Calculated properties

LaPd2Ga in P63/mmc, No. 194; HSEsol; DOS near EF (about ±0.2 eV) 0.393 states/eV per atom